{"compound": "NbW3C4", "space_group": "Imm2, #44", "system": "+3% equibiaxial strain in (100)", "method": "PBEsol", "electronic density of states near the Fermi level (within about 0.2 eV) [states/eV per atom]": 0.386}